First-principles data

formula & symmetry & case & functional & remark & E − E(Pm order, 67% unlike pairs) [meV per atom] \\
\hline
ordered Ag$_{4}$Al$_{1.5}$Ga$_{1.5}$ & Pm & Pm order with 42% unlike pairs & HSE12s & doubtful: it includes the strain energy of another functional's geometry & -3.275 \\